DFT results

Mg15Bi (P-6m2), neutral Mg vacancy (site 4 of 5), 32-atom cell | PBEsol | density of states within about 0.4 eV of the Fermi energy 0.448 states/eV per atom